crystal, functional, remark, work of separation W_sep [J/m2]
R32 Ni3Se2(01-12)/I4/mmm SrO2(001) junction, r²SCAN+rVV10, this method failed a lab check: work of separation, 0.30